N on Si's site near the interface of pseudomorphic Si0.75Ge0.25 on Si(001), depth in Si0.75Ge0.25 = 0.3 Å relative to interface 1, first-shell neighbours 1×Ge, 3×Si; DFT (r2SCAN) (remark: one site in one model; the same calculation in HSE06 missed its lab check); effective correlation energy U (charge 0) 0.52 eV
interstitial O in amorphous In-Ga oxide (In:Ga = 1:1), at a site where it rests at charge 0 as a peroxide ion, with O bonded to Ga at 1.90 Å, In at 2.18 Å, In at 2.53 Å, and O bonded to In at 2.13 Å, In at 2.43 Å; DFT (r2SCAN) (remark: a learned potential made the glass; not checked against measurements, and a related check on crystals missed; a single hole may be bound too weakly; one site in one model; a lower form of another sort isn't counted); effective correlation energy U -0.34 eV
an O vacancy near the interface of Al2O3 on In0.5Ga0.5As(110), 0.3 Å into the amorphous Al2O3 from interface 1, the upper (110) face of In0.5Ga0.5As against Al2O3, at a site bonded to 2 Al + 1 Ga; DFT (r2SCAN) (remark: one site in one model; includes a wider rearrangement of the stack; the carrier is trapped on other atoms nearby; not converged with the cell's size; a lower structure may be missing; the same calculation in HSE06 missed its lab check); effective correlation energy U (charge +1) 0.28 eV
near-interface V_O for SiO2 on polar 4H-SiC faces, model 3, a-SiO2, 2.7 Å from interface 1 with the Si-terminated (0001) face of 4H-SiC, 2-Si-bonded site; HISS (remark: one site in one model; the same calculation in HSE06 missed its lab check); effective correlation energy U (charge +1) -1.03 eV
interstitial H near the interface of amorphous Al2O3 on ZnO(11-20), 1.8 Å into the amorphous Al2O3 from interface 1, bonded to 1 O at charge +1, bonded to 1 Al at charge -1; hybrid DFT (HSE06) (remark: one site in one model; not converged with the cell's size; this method missed its lab check); effective correlation energy U (charge 0) -3.86 eV
near-interfacial O_i defect in an a-ZrO2/a-Al2O3 stack, in a-Al2O3 0.2 Å from interface 2, nearest neighbours 1 Al + 1 O + 2 Zr when q = 0, 1 Al + 2 Zr when q = -2; hybrid DFT (HSE06) (remark: one site in one model; not converged with the cell's size; this method missed its lab check); effective correlation energy U (charge -1) -0.67 eV
O_i in the interfacial region of Al2O3 on Si(001), 0.6 Å into the Si from interface 2, the lower (001) face of Si against Al2O3, bonded to 2 Si at charge 0, bonded to 2 Al at charge -2; hybrid DFT (HSE06) (remark: one site in one model; not converged with the cell's size; its depth differs with its charge; this method missed its lab check); effective correlation energy U (charge -1) -1.52 eV
silicon monovacancy near the interface of Si2N2O with the (001) face of silicon, site with 4 bonded Si neighbours, 7.8 Å into Si from interface 1; HISS (remark: one site in one model; a nearby site is lower; a lower state of another sort isn't counted; the same calculation in HSE06 missed its lab check); effective correlation energy U (charge +1) 0.37 eV; effective correlation energy U (charge 0) 0.55 eV; effective correlation energy U (charge -1) 0.43 eV
a Ga vacancy near the interface of pseudomorphic Al0.5Ga0.5N on GaN(0001), 3.5 Å into the Al0.5Ga0.5N from interface 2, the N face, (000-1), of GaN against Al0.5Ga0.5N, at a site bonded to 4 N; DFT (r2SCAN) (remark: one site in one model; the same calculation in HSE06 missed its lab check); effective correlation energy U (charge -1) 0.44 eV; effective correlation energy U (charge -2) 0.34 eV
O interstitial in amorphous In-Zn-O (In:Zn = 5:1), at a site where it rests at charge 0 as a peroxide ion, with O bonded to Zn at 1.98 Å, Zn at 2.05 Å, In at 2.22 Å, and O bonded to Zn at 2.01 Å, In at 2.42 Å, In at 2.44 Å; DFT (r2SCAN) (remark: a learned potential made the glass; not checked against measurements, and a related check on crystals missed; a single hole may be bound too weakly; one site in one model; includes a lasting rearrangement of the glass; a lower form of another sort isn't counted; the holes would rather be in the valence band); effective correlation energy U -0.96 eV
interstitial H near the interface of HfO2/SiO2 on Si(001) (model 2), 0.6 Å into the Si from interface 4, the lower (001) face of Si against SiO2, bonded to 1 O at charge +1, bonded to 1 Hf + 1 Si at charge -1; hybrid DFT (HSE06) (remark: one site in one model; its depth differs with its charge; this method missed its lab check); effective correlation energy U (charge 0) -1.61 eV
interstitial O near the interface of amorphous Al2O3 on amorphous InGa3Zn2O8, 2.4 Å into the amorphous Al2O3 from interface 1, bonded to 3 Al + 1 O at charge 0, bonded to 4 Al at charge -2; hybrid DFT (HSE06) (remark: one site in one model; this method missed its lab check); effective correlation energy U (charge -1) -0.57 eV
N_O point defect close to the interface of amorphous Al2O3 on amorphous InGaZn4O7, distance to interface 1 = 2.2 Å, in a-InGaZn4O7, Zn coordination number 4; hybrid DFT (HSE06) (remark: one site in one model; this method missed its lab check); effective correlation energy U (charge 0) 1.07 eV
interstitial C near the interface of Al2O3 on 4H-SiC(0001), 1.7 Å into the amorphous Al2O3 from interface 2, the C face, (000-1), of 4H-SiC against Al2O3, bonded to 1 Al + 2 O at charge 0, bonded to 2 Al + 1 O at charge -4; hybrid DFT (HSE06) (remark: one site in one model; includes a wider rearrangement of the stack; its rebonding leaves an atom further out short of a bond; involves a charge that breaks a bond of the interface's own; the defect moves or rebonds away from this site; not converged with the cell's size; this method missed its lab check); effective correlation energy U (charge -1) 0.02 eV; effective correlation energy U (charge -2) 2.08 eV
near-interfacial O_i defect in an a-SiO2/a-InGaZnO4 stack, 1.8 Å into the amorphous InGaZnO4 from interface 1, bonded to 1 In + 1 Si + 1 Zn at charge +2, bonded to 1 In + 1 Si + 1 Zn at charge -2; HISS (remark: one site in one model; the defect moves or rebonds away from this site; not converged with the cell's size; its depth differs with its charge; the same calculation in HSE06 missed its lab check); effective correlation energy U (charge +1) 0.86 eV
self-trapped holes (a peroxide at charge +2) in amorphous In-Ga-Zn oxide (In:Ga:Zn = 5:1:3), location: within a few Å of O (VBM site), original bonds: Zn 1.89 Å, In 2.07 Å, In 2.24 Å, In 2.24 Å; DFT (r2SCAN) (remark: a learned potential made the glass; not checked against measurements, and a related check on crystals missed; a single hole may be bound too weakly; one site in one model; the holes would rather be in the valence band); effective correlation energy U 0.33 eV